Computed values

Zr<sub>2</sub>O<sub>5</sub>H<sub>2</sub> [P2<sub>1</sub>/c] | r2SCAN | calculated density: 4.95 g cm⁻³ | decomposition energy ΔE<sub>d</sub> (compound minus competing phases): 33 meV/atom | energy of cohesion: 6.17 eV per atom
Ti<sub>6</sub>Hg<sub>3</sub>N<sub>4</sub> [P6<sub>3</sub>/mmc] | r2SCAN | calculated density: 9.09 g cm⁻³ | decomposition energy ΔE<sub>d</sub> (compound minus competing phases): 25 meV/atom | energy of cohesion: 5.03 eV per atom | N(E<sub>F</sub>): 0.28 per eV per atom
HgLi<sub>2</sub>S<sub>2</sub> [Pna2<sub>1</sub>] | r2SCAN+rVV10 | calculated density: 4.78 g cm⁻³ | decomposition energy ΔE<sub>d</sub> (compound minus competing phases): 71 meV/atom | energy of cohesion: 2.96 eV per atom
X1-LSO | r2SCAN | calculated density: 7.83 g cm⁻³ | decomposition energy ΔE<sub>d</sub> (compound minus competing phases): 18 meV/atom | energy of cohesion: 7.04 eV per atom [experiment: Lu2SiO5 (C2/c): density = 7.4 g/cm³ (298 K, Ce-activated)]
Cd2Ir2O7 [Fd-3m] | r2SCAN | calculated density: 9.24 g cm⁻³ | decomposition energy ΔE<sub>d</sub> (compound minus competing phases): -68 meV/atom | energy of cohesion: 4.34 eV per atom | N(E<sub>F</sub>): 0.45 per eV per atom
AgTmSe<sub>2</sub> [P2<sub>1</sub>2<sub>1</sub>2<sub>1</sub>] | r2SCAN | calculated density: 7.48 g cm⁻³ | decomposition energy ΔE<sub>d</sub> (compound minus competing phases): 5 meV/atom [experiment: density = 7.35 g/cm³ (orthorhombic, AgErSe2 type, X-ray density)]
Zn<sub>2</sub>MgRb<sub>2</sub>Si<sub>2</sub>H<sub>12</sub> [R-3m] | r2SCAN | calculated density: 2.06 g cm⁻³ | decomposition energy ΔE<sub>d</sub> (compound minus competing phases): 17 meV/atom | energy of cohesion: 2.44 eV per atom
Mo<sub>8</sub>Be<sub>2</sub>Li<sub>5</sub>Si<sub>14</sub>N<sub>32</sub> [P-3m1] | r2SCAN+rVV10 | calculated density: 4.67 g cm⁻³ | decomposition energy ΔE<sub>d</sub> (compound minus competing phases): 30 meV/atom | energy of cohesion: 5.82 eV per atom | N(E<sub>F</sub>): 0.08 per eV per atom
SnOs<sub>2</sub>Ti<sub>3</sub>O [Fd-3m] | r2SCAN | calculated density: 10.74 g cm⁻³ | decomposition energy ΔE<sub>d</sub> (compound minus competing phases): 290 meV/atom | energy of cohesion: 6.17 eV per atom | N(E<sub>F</sub>): 0.39 per eV per atom
Ti<sub>12</sub>Cs<sub>3</sub>N<sub>16</sub> [R-3m] | r2SCAN | calculated density: 5.12 g cm⁻³ | decomposition energy ΔE<sub>d</sub> (compound minus competing phases): 38 meV/atom | energy of cohesion: 5.88 eV per atom | N(E<sub>F</sub>): 0.25 per eV per atom
WReO6 [Fm-3m] | r2SCAN | calculated density: 7.22 g cm⁻³ | decomposition energy ΔE<sub>d</sub> (compound minus competing phases): 23 meV/atom | energy of cohesion: 6.09 eV per atom | N(E<sub>F</sub>): 0.16 per eV per atom
PrLiSiO<sub>4</sub> [I-4] | r2SCAN | calculated density: 4.72 g cm⁻³ | decomposition energy ΔE<sub>d</sub> (compound minus competing phases): 37 meV/atom
TaSrNa<sub>3</sub>O<sub>5</sub> [P-1] | r2SCAN | calculated density: 5.18 g cm⁻³ | decomposition energy ΔE<sub>d</sub> (compound minus competing phases): 23 meV/atom | energy of cohesion: 5.31 eV per atom
AgCu<sub>3</sub>Th<sub>2</sub> [P6/mmm] | r2SCAN | calculated density: 10.44 g cm⁻³ | decomposition energy ΔE<sub>d</sub> (compound minus competing phases): 39 meV/atom | energy of cohesion: 4.54 eV per atom | N(E<sub>F</sub>): 0.58 per eV per atom
Rb3LaIrO6 [P63/mmc] | r2SCAN | calculated density: 5.24 g cm⁻³ | decomposition energy ΔE<sub>d</sub> (compound minus competing phases): 52 meV/atom | energy of cohesion: 4.57 eV per atom
LaBa<sub>4</sub>S<sub>5</sub> [I4/m] | r2SCAN+rVV10 | calculated density: 4.59 g cm⁻³ | decomposition energy ΔE<sub>d</sub> (compound minus competing phases): 32 meV/atom | energy of cohesion: 5.26 eV per atom | N(E<sub>F</sub>): 0.26 per eV per atom